YInGa2N4 (Cm) by DFT (PBE) => direction-averaged hole mass mh (harmonic mean) 0.593 m0